compound; system; method; remark; piezoelectrically stiffened longitudinal sound velocity along the c axis [km s⁻¹]
wurtzite GaN with Ca on 16.7% of the cation sites and Hf on 16.7% of the cation sites; stress-free, one quasi-random Ga32Ca8Hf8N48 cell; LDA; not checked against measurements; 6.10
wurtzite AlN co-doped with Ca (4.17% of cation sites) and Zr (4.17% of cation sites); unstressed, disorder represented by a single Al44Ca2Zr2N48 quasirandom cell; r²SCAN+rVV10; -; 10.29
wurtzite Al0.67Sc0.33N in which Zn replaces 2.08% of the cations and O replaces 2.08% of the anions; unstressed, disorder represented by a single Al31Sc16ZnN47O quasirandom cell; r²SCAN+rVV10; -; 8.67
Mg-doped wurtzite ZnO with Mg on 25% of cation sites, confined to alternate (0001) planes; Zn36Mg12O48 supercell, zero stress; HSE06; not checked against measurements; 6.74
B-doped wurtzite GaN with B on 4.17% of cation sites; (0001) film, εxx = εyy = -2%, single SQS cell (Ga46B2N48); r2SCAN; not checked against measurements; 8.50
wurtzite GaN with Sc on 41.7% of the cation sites, with the dopants filling adjacent basal planes in turn; stress-free, Ga28Sc20N48 cell; r2SCAN; not checked against measurements; 7.53
B-doped wurtzite AlN with B on 20.8% of cation sites; unstressed, disorder represented by a single Al38B10N48 quasirandom cell; HSE06; -; 11.34
wurtzite AlN co-doped with Ca (8.33% of cation sites) and Ta (4.17% of cation sites); unstressed, disorder represented by a single Al42Ca4Ta2N48 quasirandom cell; LDA; -; 9.31
wurtzite Al0.83Sc0.17N with Gd on 12.5% of the cation sites; stress-free, one quasi-random Al34Sc8Gd6N48 cell; LDA; -; 7.88
wurtzite Al0.67Sc0.33N with In on 16.7% of the cation sites; stress-free, one quasi-random Al24Sc16In8N48 cell; r2SCAN; -; 7.76
wurtzite AlN with Mg on 8.33% of the cation sites and Zr on 8.33% of the cation sites; (0001) film at 0% biaxial strain, one quasi-random Al40Mg4Zr4N48 cell; r²SCAN+rVV10; not checked against measurements; 9.86
wurtzite AlN with O on 6.25% of the anion sites and compensating vacancies on 2.08% of the cation sites; (0001) film at +3% biaxial strain, Al47N45O3 cell; r2SCAN; not checked against measurements; 10.22
Lu-doped wurtzite AlN with Lu on 33.3% of cation sites; (0001) film, εxx = εyy = -1%, single SQS cell (Al32Lu16N48); r2SCAN; not checked against measurements; 6.72
Lu-doped wurtzite GaN with Lu on 16.7% of cation sites; (0001) film, εxx = εyy = -3%, single SQS cell (Ga40Lu8N48); PBEsol; not checked against measurements; 6.91
La-doped wurtzite Al0.67Sc0.33N with La on 16.7% of cation sites; unstressed, disorder represented by a single Al24Sc16La8N48 quasirandom cell; PBEsol; -; 7.10
Y-doped wurtzite GaN with Y on 16.7% of cation sites; (0001) film, εxx = εyy = 0%, single SQS cell (Ga40Y8N48); LDA; not checked against measurements; 7.07